{"formula": "rhombohedral AlNdO3", "xc": "hybrid DFT (HSE06)", "remark": "4f levels left out", "calculated least direct gap [eV]": 5.78}
{"formula": "LiS2Zr", "sg": "R-3m, #166", "xc": "r2SCAN+rVV10, for the best-conducting or the mean polarisation", "photon energy at which transitions between bands give an ε2 of 1 for the best-conducting or the mean polarisation [eV]": 2.56, "energy of the lowest plasmon for the best-conducting or the mean polarisation [eV]": 1.86}